Calculated properties

## the reaction Nb(CO)* → Nb* + CO* on Si-terminated NbSi2(10-12)
rev-vdW-DF2 results
remark: this method puts whole depositions too far uphill; the surface itself rearranges
reaction energy (each species adsorbed separately): 0.51 eV

## the reaction C2H2* → 2 CH* on Si-terminated Mo3Si(110)
rev-vdW-DF2 results
remark: not checked against measurements
reaction energy (each species adsorbed separately): 0.38 eV

## pristine W(110), reaction Ru(chd)(CO)3 → C9H7O3Ru* + H* (by C-H scission; Ru(chd)(CO)3 = tricarbonyl(1,3-cyclohexadiene)ruthenium), surface cell area 1.13 nm²
rev-vdW-DF2//r²SCAN+rVV10 results
remark: not checked against measurements
reaction energy (from the separated reactants to the adsorbed products): -4.90 eV

## SiHF3(a) → SiHF2(a) + F(a) on the Mo(111) facet
RPBE//rev-vdW-DF2 results
remark: not checked against measurements
reaction energy (each species adsorbed separately): -1.59 eV

## CHNH* → CH* + NH* on the Al-terminated γ-TiAl (110) surface
rev-vdW-DF2 results
remark: not checked against measurements
reaction energy (each species adsorbed separately): -1.31 eV

## H-terminated Ge(110), reaction SiH3(g) + H* → SiH4(g) (abstraction by a radical) at a surface Ge atom, 1.36 nm² supercell
HSE06-D3(BJ)//r²SCAN+rVV10 results
remark: not checked against measurements
reaction energy (from the separated reactants to the separated products): -0.84 eV
reaction energy (from the separated reactants to the adsorbed products, before desorption): -1.07 eV
desorption energy of the gaseous product: 0.22 eV

## CH2CNCH2* dissociation to CH2NCCH* + H* on the NiSi(111) surface exposing both Ni and Si
optB88-vdW//rev-vdW-DF2 results
remark: not checked against measurements; the surface itself rearranges
reaction energy (each species adsorbed separately): -0.09 eV

## cyclo[CCCH2CH2CH(O)CH](ads) → CCH2CH2CH(O)CHC(ads) on Ru(0001)
rev-vdW-DF2 results
remark: not checked against measurements
reaction energy (each species adsorbed separately): -0.93 eV

## CHCCH* → CHC* + CH* on Si-terminated TaSi2(10-12)
rev-vdW-DF2 results
remark: not checked against measurements; the surface itself rearranges
reaction energy (each species adsorbed separately): -0.22 eV

## C2H4* dissociation to CH2CH* + H* on the TiN(100) surface exposing both N and Ti
r²SCAN+rVV10//rev-vdW-DF2 results
remark: not checked against measurements
reaction energy (each species adsorbed separately): 0.80 eV

## surface reaction HCOOH_ads → COOH_ads + H_ads on Rh(111) with 6.0 × 10¹⁴ cm⁻² of preadsorbed CO, supercell area of 1.01 nm²
optB88-vdW//rev-vdW-DF2 results
remark: not checked against measurements
reaction energy (each species adsorbed separately): -0.31 eV

## amorphous TiSi2O6, reaction Ti-O + H2O → Ti-OH + H-O of one molecule with one Ti-O bond, at one 1.75 Å bond picked for a low transition state, with the attacked Ti bonded to 4 O, and the leaving O to 2 Ti at an angle of 99° to the bond
PBE0-D3(BJ) on r²SCAN+rVV10 geometries results
remark: the same calculation in r2SCAN+rVV10 missed its lab check on reaction energies; a learned potential made the glass; other bonds change too; the search is unsure in glasses with a metal; the attacked bond doesn't fully break; counted from a lower form of the glass
reaction energy (from the free gas and the empty glass, negative if favourable): -1.12 eV

## the reaction RhH(PF3)4* → RhH(PF3)3* + PF3* on Al/Rh-terminated RhAl(110)
optB88-vdW//rev-vdW-DF2 results
remark: this method puts whole depositions too far uphill
reaction energy (each species adsorbed separately): -2.94 eV

## reaction NiCl2* + SiH3* → NiCl* + SiH3Cl* on Ni-terminated δ-Ni2Si(100) (axes b < a < c)
rev-vdW-DF2 results
remark: this method puts whole depositions too far uphill
reaction energy (each species adsorbed separately): 0.38 eV

## reaction Ir(cod)(Cp)* → Ir(Cp)* + cod* on Ir(111), cod: 1,5-cyclooctadiene
optB88-vdW//rev-vdW-DF2 results
remark: this method puts whole depositions too far uphill
reaction energy (each species adsorbed separately): -1.99 eV

## a-WO3 surface (4.1 OH nm⁻²) representing the native oxide of tungsten, reaction O-H* + HfCl4 → O-HfCl3* + HCl at a full inhibitor layer of (dimethylamino)trimethylsilane (bound by SiMe3(NMe2) + H* → SiC3H9* + C2H7N; 2.7 per nm²), surface cell area 1.46 nm²
r²SCAN+rVV10 results
remark: not checked against measurements; one patch of a glass that a learned potential made
reaction energy (from the separated reactants to the separated products): 1.08 eV

## the reaction C6H6* → CHCHCHCHCHCH* on Ni(111)
RPBE//rev-vdW-DF2 results
remark: not checked against measurements
reaction energy (each species adsorbed separately): 0.99 eV

## amorphous SiO2 with 4.1 OH per nm², reaction O-H* + MoCl5 → O-MoCl4* + HCl at a full inhibitor layer of butylphosphonic acid (bound by BuPO3H2 + OH* → PC4H10O3* + H2O; 3.4 per nm²), less one molecule per cell,, 1.45 nm² cell
HSE06-D3(BJ)//r²SCAN+rVV10 results
remark: not checked against measurements; one patch of a glass that a learned potential made; the slab has a lower form
reaction energy (from the separated reactants to the adsorbed products): -1.12 eV

## amorphous Si3N4 surface with 4.3 NH2 nm⁻² and 4.3 NH nm⁻², reaction C2H2N3* + H* → triazole at a full inhibitor layer of 1,2,4-triazole (bound by triazole + NH2* → C2H2N3* + NH3; 3.4 per nm²), surface cell area 1.16 nm²
r²SCAN+rVV10 results
remark: this method missed its lab check on layers' densities and losses; its edge-sharing tetrahedra may be unusually reactive; one patch of a glass that a learned potential made; the slab has a lower form
reaction energy (to the adsorbed products): 1.72 eV
reaction energy (to the separated products): 3.76 eV
desorption energy of the gaseous product: 2.05 eV

## reaction cyclo[CCHCHCHCH]* → cyclo[CCCHCHCH]* + H* on Si-terminated C49-TiSi2(021) (axes a < c < b)
r²SCAN+rVV10//rev-vdW-DF2 results
remark: not checked against measurements
reaction energy (each species adsorbed separately): -0.45 eV

## reaction Al(dmap)(CH3)2* → Al(dmap)(CH3)* + CH3* on Al-terminated θ-CuAl2(001), dmap: 1-dimethylamino-2-propoxide
rev-vdW-DF2 results
remark: this method puts whole depositions too far uphill
reaction energy (each species adsorbed separately): -0.09 eV

## the reaction Ru(acac)(CO)* → Ru(acac)* + CO* on Ru/Si-terminated CsCl-type RuSi(110), acac: acetylacetonate
rev-vdW-DF2 results
remark: this method puts whole depositions too far uphill
reaction energy (each species adsorbed separately): 0.49 eV

## SiF2N(CH3)2* ⟶ SiFN(CH3)2* + F* at the Si-terminated (011) facet of RhSi (MnP structure type, lattice constants b < a < c)
RPBE//rev-vdW-DF2 results
remark: not checked against measurements
reaction energy (each species adsorbed separately): -0.15 eV

## (CH3)3CN* → CH3C(CH2)(CH3)N* + H* on the Si-terminated (10-11) surface of hexagonal MoSi2
optB88-vdW//rev-vdW-DF2 results
remark: not checked against measurements
reaction energy (each species adsorbed separately): 0.25 eV

## the reaction IrH(CO)3* → Ir(CO)3* + H* on Al/Ir-terminated IrAl(110)
RPBE//rev-vdW-DF2 results
remark: this method puts whole depositions too far uphill
reaction energy (each species adsorbed separately): -0.52 eV

## transfer of one chlorine atom from adsorbed MoOCl3 to the Mo/N-terminated β-Mo2N(001) surface to leave adsorbed MoOCl2
rev-vdW-DF2 results
remark: this method puts whole depositions too far uphill
reaction energy (each species adsorbed separately): 0.20 eV

## amorphous Al2O3 with 7.2 OH per nm², reaction O-H* + Hf(MeCp)2Me2 → O-Hf(MeCp)2Me* + CH4 (Hf(MeCp)2Me2 = dimethylbis(methylcyclopentadienyl)hafnium), 2.22 nm² cell
ωB97M-V//r²SCAN+rVV10 results
remark: not checked against measurements; one patch of a glass that a learned potential made; the slab has a lower form
reaction energy (from the separated reactants to the adsorbed products): -2.90 eV
reaction energy (from the separated reactants to the separated products): -2.63 eV
desorption energy of the gaseous product: 0.27 eV

## cyclo[CCCH2CHCHCHCHCH](ads) → CH2CHCHCHCHCHCC(ads) on Cu(111)
r²SCAN+rVV10//rev-vdW-DF2 results
remark: not checked against measurements
reaction energy (each species adsorbed separately): 0.14 eV

## amorphous HfO2 with 6.7 OH per nm², reaction Hf(NMe2)4 → HfC8H24N4(H)* (in which the surface's O-H bond parts, with what it took from the surface in brackets; Hf(NMe2)4 = tetrakis(dimethylamido)hafnium) at a full inhibitor layer of (dimethylamino)trimethylsilane (bound by SiMe3(NMe2) + H* → SiC3H9* + C2H7N; 2.5 per nm²), less one molecule per cell,, 1.19 nm² cell
ωB97M-V//r²SCAN+rVV10 results
remark: not checked against measurements; one patch of a glass that a learned potential made
reaction energy (from the separated reactants to the adsorbed products): -1.60 eV

## PF2O(a) → PF2(a) + O(a) on the Co(0001) facet
RPBE//rev-vdW-DF2 results
remark: not checked against measurements
reaction energy (each species adsorbed separately): 0.24 eV

## amorphous Nb2O5 network, reaction Nb-O + H2O → Nb-OH + H-O of one molecule with one Nb-O bond, min. found across such bonds
r²SCAN on r²SCAN+rVV10 geometries results
remark: the same calculation in r2SCAN+rVV10 missed its lab check on reaction energies; a learned potential made the glass; the search is unsure in glasses with a metal; the attacked bond doesn't fully break
reaction energy (from the free gas and the empty glass, negative if favourable): -1.13 eV

## porous OSG (SiCOH) network of composition Si27C18O45H54 with three Si atoms for every two methyl groups, reaction Si-CH3 + H2O → Si-OH + CH4 of one molecule with one Si-CH3 bond, scissile bond of 1.83 Å chosen to give a low-energy transition structure, attacked Si center bearing 3 O and 1 C, departing C bearing 3 H and 1 Si, angled 110°, 110° and 112° from that bond
PBE0-D3(BJ) on r²SCAN+rVV10 geometries results
remark: the same calculation in r2SCAN+rVV10 missed its lab check on reaction energies; the glass is a bond-switching model
reaction energy (from the free gas and the empty glass, with the by-product removed to the gas, negative if favourable): -1.03 eV